Computed values

## gas-phase reaction SiH3N(CH3)2 → SiHN(CH3)2 + H2
r2SCAN+rVV10//PBE0-D3(BJ) results
remark: not checked against measurements
ΔH_298K of reaction: 156.8 kJ/mol

## gas-phase proton-transfer reaction InCl₃ + N₂H₄ → In(NH₂NH)Cl₂ + HCl
r2SCAN-D4//ωB97X-D3(BJ) results
298 K reaction enthalpy: 91.6 kJ/mol

## gas-phase reaction Zr(N(CH3)2)4 → ZrH(N(CH3)2)3 + CH3NCH2
RPBE//PBE0-D3(BJ) results
remark: not checked against measurements
ΔH_298K of reaction: 146.9 kJ/mol

## the gas-phase ligand exchange Ni(CH2CHCH2)Cp + SiH2Cl2 → NiHCp + SiHCl2CH2CHCH2
ωB97M-V//ωB97X-D3(BJ) results
remark: not checked against measurements
298 K reaction enthalpy: 74.1 kJ/mol
Gibbs free energy of the products relative to the reactants at 100 °C and 1 bar: 56.1 kJ/mol
Gibbs free energy of the products relative to the reactants at 200 °C and 1 bar: 51.8 kJ/mol
Gibbs free energy of the products relative to the reactants at 300 °C and 1 bar: 47.5 kJ/mol
Gibbs free energy of the products relative to the reactants at 400 °C and 1 bar: 43.3 kJ/mol

## the gas-phase reaction Al(EtCp) → Al + EtCp
optB88-vdW//PBE0-D3(BJ) results
remark: not checked against measurements
ΔH_298K of reaction: 361.9 kJ/mol

## gas-phase proton-transfer reaction MoCl₄ + CH₃OH → Mo(CH₃O)Cl₃ + HCl
PW6B95-D3(BJ)//ωB97X-D3(BJ) results
remark: the same calculation in ωB97M-V missed its lab check on transition metals' reaction enthalpies
298 K reaction enthalpy: 16.4 kJ/mol

## formation of RuH(dmbd)(OH)(CO)₂ by gas-phase oxidative addition of H₂O to Ru(dmbd)(CO)₂, dmbd: 2,3-dimethylbutadiene
r2SCAN-D4//ωB97X-D3(BJ) results
remark: the same calculation in ωB97M-V missed its lab check on transition metals' reaction enthalpies; a species has a lower, rearranged form
298 K reaction enthalpy: -2.4 kJ/mol

## gas-phase reaction CH2CHOH → CH2CO + H2
r2SCAN-D4//PBE0-D3(BJ) results
remark: not checked against measurements
ΔH_298K of reaction: 65.5 kJ/mol

## gas-phase reaction SiI3N(C(CH3)(NCH3))(CH3) → CH3NC(CH3)NCH2 + SiHI3
ωB97M(2)//PBE0-D3(BJ) results
remark: not checked against measurements
ΔH_298K of reaction: 217.1 kJ/mol

## gas-phase reaction MoEt5 → MoHEt4 + C2H4
ωB97M-V//PBE0-D3(BJ) results
remark: not checked against measurements
ΔH_298K for the reaction: 78.9 kJ/mol
G(products) − G(reactants) at 298 K and 1 bar: 27 kJ/mol
G(products) − G(reactants) at 500 K and 1 bar: -9 kJ/mol
G(products) − G(reactants) at 700 K and 1 bar: -43 kJ/mol

## the gas-phase reaction SbI3 + NH3 → SbI2(NH2) + HI
ωB97M(2)//PBE0-D3(BJ) results
remark: not checked against measurements
ΔH_298K for the reaction: 88.5 kJ/mol

## gas-phase reaction Al(Me-amd)(CH3)2 → Al(CH3)2 + Me-amd, Me-amd: N,N'-dimethylacetamidinate
r2SCAN+rVV10//PBE0-D3(BJ) results
remark: not checked against measurements
ΔH_298K of reaction: 475.5 kJ/mol

## gas-phase reaction WF6 + SiH4 → WHF5 + SiH3F
r2SCAN-D4//PBE0-D3(BJ) results
remark: not checked against measurements
ΔH_298K for the reaction: 57.3 kJ/mol

## gas-phase reaction GeMe3(NiPr2) → GeHMe3 + iPrN=CMe2
r2SCAN-D4//PBE0-D3(BJ) results
remark: not checked against measurements
ΔH_298K for the reaction: 61.5 kJ/mol

## gas-phase reaction W(NtBu)2Et2 → W(NtBu)2HEt + C2H4
r2SCAN-D4//PBE0-D3(BJ) results
remark: not checked against measurements
ΔH_298K for the reaction: 122.9 kJ/mol

## reaction of TiBr₄ with SiH₂Cl₂ to form Ti(SiHCl₂)Br₃ and HBr in the gas phase
ωB97M-V//ωB97X-D3(BJ) results
remark: not checked against measurements
298 K reaction enthalpy: 144.9 kJ/mol
Gibbs free energy of the products relative to the reactants at 100 °C and 1 bar: 146.0 kJ/mol
Gibbs free energy of the products relative to the reactants at 200 °C and 1 bar: 147.2 kJ/mol
Gibbs free energy of the products relative to the reactants at 300 °C and 1 bar: 148.4 kJ/mol
Gibbs free energy of the products relative to the reactants at 400 °C and 1 bar: 149.6 kJ/mol

## the gas-phase reaction Al(C2H5)2(MeCp) → Al(C2H5)(MeCp) + C2H5
rev-vdW-DF2//PBE0-D3(BJ) results
remark: not checked against measurements
ΔH_298K of reaction: 275.6 kJ/mol

## gas-phase proton-transfer reaction SiH₂Cl₂ + HN(CH₃)₂ → SiH₂ClN(CH₃)₂ + HCl
ωB97M-V//ωB97X-D3(BJ) results
298 K reaction enthalpy: 19.7 kJ/mol
Gibbs free energy of the products relative to the reactants at 100 °C and 1 bar: 27.0 kJ/mol
Gibbs free energy of the products relative to the reactants at 200 °C and 1 bar: 29.2 kJ/mol
Gibbs free energy of the products relative to the reactants at 300 °C and 1 bar: 31.3 kJ/mol
Gibbs free energy of the products relative to the reactants at 400 °C and 1 bar: 33.4 kJ/mol

## addition WOF₄(g) + CH₃OH(g) → W(CH₃O)(OH)F₄(g)
PBE0-D3(BJ)//ωB97X-D3(BJ) results
remark: not checked against measurements
298 K reaction enthalpy: -55.7 kJ/mol

## the gas-phase reaction Ru(CO)4 → Ru(CO)3 + CO
CCSD(T)//PBE0-D3(BJ) results
remark: not checked against measurements
ΔH_298K of reaction: 162.2 kJ/mol

## gas-phase reaction Al(N(CH3)2)2(Me-amd) → Al(CH3NCH2)(N(CH3)2)(Me-amd) + H, Me-amd: N,N'-dimethylacetamidinate
PBE0-D3(BJ) results
remark: not checked against measurements
ΔH_298K of reaction: 355.6 kJ/mol
molar reaction entropy at 298 K, 1 bar: 130 J/(mol K)

## gas-phase proton-transfer reaction ScCl₃ + N₂H₄ → Sc(NH₂NH)Cl₂ + HCl
PW6B95-D3(BJ)//ωB97X-D3(BJ) results
remark: the same calculation in ωB97M-V missed its lab check on transition metals' reaction enthalpies
298 K reaction enthalpy: 22.9 kJ/mol

## the gas-phase reaction NH3 + Si(O)(OSiH3)2 → Si(OH)(NH2)(OSiH3)2, second reactant: a molecular model of a silanone, which is an Si=O; surface modeled: silica
CCSD(T)//ωB97X-D3(BJ) results
remark: not checked against measurements
298 K reaction enthalpy: -254.5 kJ/mol

## gas-phase ligand exchange between Ir(acac)(CO)₂ and SiCl₄ forming IrCl(CO)₂ and SiCl₃OC(CH₃)(CHC(CH₃)(O)), acac: acetylacetonate
r2SCAN-D4//ωB97X-D3(BJ) results
remark: not checked against measurements
298 K reaction enthalpy: 105.7 kJ/mol